- free-standing (1̄11) slab of monoclinic (P21/c) ZrO₂ with 6 cation layers, bare, doped with 1 Ge for Zr per 44 Å² cell, dopants in the outermost cation layer: r2SCAN+rVV10 (remark: not checked against measurements) Ge dissolution energy from rutile-phase GeO₂, with monoclinic ZrO₂ as by-product 0.467 eV per Ge, dopant-induced shift in the vacuum-level step ΔE_vac (dopant side minus far side) -0.13 eV
- Pca2_1 Hf₀.₅Zr₀.₅O₂ (001) slab in vacuum (6 cation layers), polar axis c, Hf and Zr in alternate planes, 1×2 cell, with 2 × (OH⁻ added on the positive face and H⁺ added on the negative face), doped with 1 Ge for Hf per 53 Å² cell, dopants in the outermost cation layer at the polarization's positive face: LDA on r2SCAN+rVV10 geometries (remark: not checked against measurements) Ge dissolution energy from rutile-phase GeO₂, with monoclinic HfO₂ as by-product -0.359 eV per Ge